Formula	System	Functional	Remark	Lowest principal static permittivity	Middle principal static permittivity	Highest principal static permittivity
Si-doped rutile TiO2 (1 Si replacing Ti in 8 formula units)	P1 structure, (101) film constrained to the MoO2 lattice, directions refer to the ideal rutile cell, single-domain response at fixed strain and 0 K	DFT-PBEsol	the same calculation in r2SCAN+rVV10 missed its lab check; the cell is polar, so this may be a frozen ferroelectric's response; undoped rutile TiO2 comes out much too soft	54.7	81.8	110
perovskite polymorph of SrZrO3	fully relaxed Pnma, axes a_pc ≤ b_pc ≤ c_pc, single-domain response at 0 K and constant strain	DFT-PBEsol	-	35.0	37.3	39.5